Calculated properties

compound; space group; case; theory; max. atomic spin moment ms [Bohr magnetons]; lab value
MnBr2; C2/m; +1.6% biaxial strain in the (001) plane, other dimensions held; MS2; 4.487; unstrained MnBr2 (CdI2 type, P-3m1): ordered moment 5 μB (for Mn)